Calculated properties

At the LDA (VWN) level, an atomically thin sheet of monoclinic CdPbI4 (P2/m) (2-layer-thick film) shows a computed smallest valence-to-conduction band gap at the same k-point of 2.351 eV.
At the HSEsol level, rucklidgeite (Bi2PbTe4) shows a computed smallest valence-to-conduction band gap at the same k-point of 0.904 eV.
At the HSE06 level, the (001) surface of LiAlO2 (P41212) (7.8 Å film) shows a computed smallest valence-to-conduction band gap at the same k-point of 5.404 eV.
According to HSE03, orthorhombic Sn2S3Se (Pmc2_1) has a computed smallest valence-to-conduction band gap at the same k-point of 1.388 eV.